Simulation summary

Nb2MoCr intermetallic (Imma, #74)
functional: r²SCAN
ε_2 at 3 eV excluding the intraband (Drude) term: 23
ε_2 at 5 eV excluding the intraband (Drude) term: 17

Mg5In2Sn intermetallic (I4/mmm, #139)
functional: r²SCAN
ε_2 at 0.5 eV excluding the intraband (Drude) term: 87
ε_2 at 0.75 eV excluding the intraband (Drude) term: 46
ε_2 at 1 eV excluding the intraband (Drude) term: 34
ε_2 at 1.25 eV excluding the intraband (Drude) term: 38
ε_2 at 1.5 eV excluding the intraband (Drude) term: 49
ε_2 at 2 eV excluding the intraband (Drude) term: 26

ZrNbB4 (Immm)
functional: r²SCAN
ε_2 at 3 eV excluding the intraband (Drude) term: 13
ε_2 at 5 eV excluding the intraband (Drude) term: 10

NbIr intermetallic (P4/mmm, #123)
functional: r²SCAN
ε_2 at 0.5 eV excluding the intraband (Drude) term: 34
ε_2 at 0.75 eV excluding the intraband (Drude) term: 23
ε_2 at 1 eV excluding the intraband (Drude) term: 14
ε_2 at 1.25 eV excluding the intraband (Drude) term: 6.8
ε_2 at 1.5 eV excluding the intraband (Drude) term: 6.4
ε_2 at 2 eV excluding the intraband (Drude) term: 25

TiCuZn intermetallic (P-62m, #189)
functional: r²SCAN
ε_2 at 3 eV excluding the intraband (Drude) term: 11
ε_2 at 5 eV excluding the intraband (Drude) term: 10

tantalum gallium boride (Ta2GaB) (P63/mmc, #194)
functional: r²SCAN
ε_2 at 0.5 eV excluding the intraband (Drude) term: 27
ε_2 at 0.75 eV excluding the intraband (Drude) term: 26
ε_2 at 1 eV excluding the intraband (Drude) term: 24
ε_2 at 1.25 eV excluding the intraband (Drude) term: 24
ε_2 at 1.5 eV excluding the intraband (Drude) term: 21
ε_2 at 2 eV excluding the intraband (Drude) term: 18

Mo3Ir5 intermetallic (Amm2, #38)
functional: r²SCAN
ε_2 at 3 eV excluding the intraband (Drude) term: 35
ε_2 at 5 eV excluding the intraband (Drude) term: 14

titanium molybdenum silicide (Ti2MoSi) (P4/mmm, #123)
functional: r²SCAN
ε_2 at 0.5 eV excluding the intraband (Drude) term: 43
ε_2 at 0.75 eV excluding the intraband (Drude) term: 31
ε_2 at 1 eV excluding the intraband (Drude) term: 33
ε_2 at 1.25 eV excluding the intraband (Drude) term: 32
ε_2 at 1.5 eV excluding the intraband (Drude) term: 29
ε_2 at 2 eV excluding the intraband (Drude) term: 30

Sc4SbSe2 (Cmcm)
functional: r²SCAN
ε_2 at 3 eV excluding the intraband (Drude) term: 8.4
ε_2 at 5 eV excluding the intraband (Drude) term: 8.0

yttrium gallium telluride (Y5GaTe4) (I4/m, #87)
functional: r2SCAN+rVV10
ε_2 at 0.5 eV excluding the intraband (Drude) term: 12
ε_2 at 0.75 eV excluding the intraband (Drude) term: 5.6
ε_2 at 1 eV excluding the intraband (Drude) term: 4.4
ε_2 at 1.25 eV excluding the intraband (Drude) term: 8.6
ε_2 at 1.5 eV excluding the intraband (Drude) term: 11
ε_2 at 2 eV excluding the intraband (Drude) term: 8.2

SrCaPd10 (Pmmm)
functional: r²SCAN
ε_2 at 0.5 eV excluding the intraband (Drude) term: 39
ε_2 at 0.75 eV excluding the intraband (Drude) term: 38
ε_2 at 1 eV excluding the intraband (Drude) term: 44
ε_2 at 1.25 eV excluding the intraband (Drude) term: 41
ε_2 at 1.5 eV excluding the intraband (Drude) term: 28
ε_2 at 2 eV excluding the intraband (Drude) term: 17

ordered W0.5Mo0.5B (I41md, #109)
functional: r²SCAN
ε_2 at 0.5 eV excluding the intraband (Drude) term: 85
ε_2 at 0.75 eV excluding the intraband (Drude) term: 60
ε_2 at 1 eV excluding the intraband (Drude) term: 50
ε_2 at 1.25 eV excluding the intraband (Drude) term: 42
ε_2 at 1.5 eV excluding the intraband (Drude) term: 34
ε_2 at 2 eV excluding the intraband (Drude) term: 31

CrPd2Ag intermetallic (P4/mmm, #123)
functional: r²SCAN
ε_2 at 3 eV excluding the intraband (Drude) term: 10
ε_2 at 5 eV excluding the intraband (Drude) term: 6.5

PdAg2Zn6 intermetallic (P-62m, #189)
functional: r²SCAN
ε_2 at 0.5 eV excluding the intraband (Drude) term: 81
ε_2 at 0.75 eV excluding the intraband (Drude) term: 49
ε_2 at 1 eV excluding the intraband (Drude) term: 22
ε_2 at 1.25 eV excluding the intraband (Drude) term: 18
ε_2 at 1.5 eV excluding the intraband (Drude) term: 14
ε_2 at 2 eV excluding the intraband (Drude) term: 12

copper gold silicide (Cu5Au2Si) (I4/mmm, #139)
functional: r²SCAN
ε_2 at 0.5 eV excluding the intraband (Drude) term: 84
ε_2 at 0.75 eV excluding the intraband (Drude) term: 35
ε_2 at 1 eV excluding the intraband (Drude) term: 23
ε_2 at 1.25 eV excluding the intraband (Drude) term: 14
ε_2 at 1.5 eV excluding the intraband (Drude) term: 15
ε_2 at 2 eV excluding the intraband (Drude) term: 11

lutetium palladium germanide (LuPd2Ge) (Pnma, #62)
functional: r²SCAN
ε_2 at 0.5 eV excluding the intraband (Drude) term: 45
ε_2 at 0.75 eV excluding the intraband (Drude) term: 34
ε_2 at 1 eV excluding the intraband (Drude) term: 27
ε_2 at 1.25 eV excluding the intraband (Drude) term: 26
ε_2 at 1.5 eV excluding the intraband (Drude) term: 26
ε_2 at 2 eV excluding the intraband (Drude) term: 22

Y2Cu2Sn intermetallic (Cmmm, #65)
functional: r²SCAN
ε_2 at 3 eV excluding the intraband (Drude) term: 12
ε_2 at 5 eV excluding the intraband (Drude) term: 6.7

strontium copper tin selenide (SrCuSn2Se4) (Cmcm, #63)
functional: r2SCAN+rVV10
ε_2 at 0.5 eV excluding the intraband (Drude) term: 10
ε_2 at 0.75 eV excluding the intraband (Drude) term: 6.9
ε_2 at 1 eV excluding the intraband (Drude) term: 5.6
ε_2 at 1.25 eV excluding the intraband (Drude) term: 4.0
ε_2 at 1.5 eV excluding the intraband (Drude) term: 4.1
ε_2 at 2 eV excluding the intraband (Drude) term: 3.5

scandium zirconium nitride (ScZr2N3) (Immm, #71)
functional: r²SCAN
ε_2 at 3 eV excluding the intraband (Drude) term: 1.2
ε_2 at 5 eV excluding the intraband (Drude) term: 6.0

VRh2Cu intermetallic (P4/mmm, #123)
functional: r²SCAN
ε_2 at 0.5 eV excluding the intraband (Drude) term: 42
ε_2 at 0.75 eV excluding the intraband (Drude) term: 58
ε_2 at 1 eV excluding the intraband (Drude) term: 62
ε_2 at 1.25 eV excluding the intraband (Drude) term: 58
ε_2 at 1.5 eV excluding the intraband (Drude) term: 54
ε_2 at 2 eV excluding the intraband (Drude) term: 49

YPd7P2 (I4/mmm)
functional: r²SCAN
ε_2 at 0.5 eV excluding the intraband (Drude) term: 30
ε_2 at 0.75 eV excluding the intraband (Drude) term: 20
ε_2 at 1 eV excluding the intraband (Drude) term: 16
ε_2 at 1.25 eV excluding the intraband (Drude) term: 12
ε_2 at 1.5 eV excluding the intraband (Drude) term: 19
ε_2 at 2 eV excluding the intraband (Drude) term: 23

VCo2Cu (Fm-3m)
functional: r²SCAN
ε_2 at 3 eV excluding the intraband (Drude) term: 18
ε_2 at 5 eV excluding the intraband (Drude) term: 7.2

SrZn6Ga4 intermetallic (P-6m2, #187)
functional: r²SCAN
ε_2 at 3 eV excluding the intraband (Drude) term: 14
ε_2 at 5 eV excluding the intraband (Drude) term: 3.3

YMgAl3 intermetallic (Cmcm, #63)
functional: r²SCAN
ε_2 at 3 eV excluding the intraband (Drude) term: 21
ε_2 at 5 eV excluding the intraband (Drude) term: 4.7